Simulation summary

With DFT (PBEsol), we obtain for Sn3Ge2Si3 [P3m1] a volume of 26 Å³/atom. Calculations on orthorhombic In2BSbAs2 [Imm2] (under uniaxial strain of -0.5% in the [100] direction) with HSE06 hybrid DFT yield a calculated band gap of 0.0 eV.